[r²SCAN] Ga10Zn2In3P15 (P1), large pair separation: lattice constant a = 8.725 Å, lattice constant b = 8.785 Å, lattice constant c = 10.33 Å, shortest distance between the two Zn atoms = 5.523 Å
[r²SCAN] W3V2Ta (P4/mmm), substitutional Nb on the W site (next to 8 V and 6 W), substituted fraction x = 1/12: lattice constant a = 3.128 Å, lattice constant c = 9.411 Å, mean distance from the doped site to its 14 nearest neighbours = 2.877 Å, change in volume per atom = 0.674 %
[r²SCAN] La2ScPd4Si3 (P-4m2): lattice constant a = 4.293 Å, lattice constant c = 10.46 Å
[r²SCAN] V2WNb3C6 (Pm), substitutional Zr on the Nb site (site 3 of 3), substituted fraction x = 1/6: lattice constant a = 5.395 Å, lattice constant b = 3.099 Å, lattice constant c = 7.525 Å, mean distance from the doped site to its 6 nearest neighbours = 2.271 Å, change in volume per atom = 1.266 %
[r²SCAN] chalcostibite copper antimony disulfide, substitutional Au on the Cu site, substituted fraction x = 1/8: lattice constant a = 6.118 Å, lattice constant b = 3.805 Å, lattice constant c = 14.64 Å, mean distance from the doped site to its 4 nearest neighbours = 2.485 Å, change in volume per atom = 1.447 %
[r²SCAN] NiPt2Cr (P4/mmm), substitutional Co on the Cr site, substituted fraction x = 1/8: lattice constant a = 3.845 Å, lattice constant c = 3.685 Å, mean distance from the doped site to its 12 nearest neighbours = 2.665 Å, change in volume per atom = -0.322 %
[r²SCAN] Cu3Au-type Ni3Mn, substitutional As on the Ni site, substituted fraction x = 1/24: lattice constant a = 3.562 Å, mean distance from the doped site to its 12 nearest neighbours = 2.550 Å, change in volume per atom = 1.171 %
[r²SCAN] Ga2Mg2Ca2Sr (R-3m): lattice constant a = 4.871 Å, lattice constant c = 29.01 Å, density = 2.974 g/cm³, mean distance to the nearest neighbour = 3.018 Å, shortest distance between two atoms = 2.820 Å
[HSE06] wurtzite InAs (P63mc): lattice constant a = 4.311 Å, lattice constant c = 7.077 Å, density = 5.531 g/cm³, mean distance to the nearest neighbour = 2.643 Å, mean distance from In to its 4 nearest neighbours = 2.645 Å [lab value: a = 4.274 Å (wurtzite); InAs (zincblende, F-43m): density = 5.667 g/cm³]
[r²SCAN] TaVSi (P4/nmm): lattice constant a = 3.535 Å, lattice constant c = 6.977 Å, density = 9.900 g/cm³, mean distance to the nearest neighbour = 2.542 Å, mean distance from Ta to its 5 nearest neighbours = 2.616 Å
[r²SCAN] Tl2ScRbCl6 (R3): lattice constant a = 7.793 Å, lattice constant c = 18.40 Å
[r²SCAN] Ca2Mg3La (P4/mmm): lattice constant a = 3.880 Å, lattice constant c = 12.55 Å
[r²SCAN] GaIn5NAs5 (P1): lattice constant a = 4.124 Å, lattice constant b = 7.172 Å, lattice constant c = 10.97 Å
[r²SCAN] MgBa8 (I4/mmm): lattice constant a = 14.55 Å, lattice constant c = 5.005 Å
[r²SCAN] CaSr5 (Pmmn), substitutional Zr on the Ca site, substituted fraction x = 1/4: lattice constant a = 5.924 Å, lattice constant b = 12.57 Å, lattice constant c = 8.475 Å, mean distance from the doped site to its 12 nearest neighbours = 4.062 Å, change in volume per atom = -4.006 %
[r²SCAN] cotunnite (lead(II) chloride), substitutional Tl on the Pb site, substituted fraction x = 1/8: lattice constant a = 7.704 Å, lattice constant b = 4.551 Å, lattice constant c = 9.122 Å, mean distance from the doped site to its 7 nearest neighbours = 2.972 Å, change in volume per atom = -0.295 %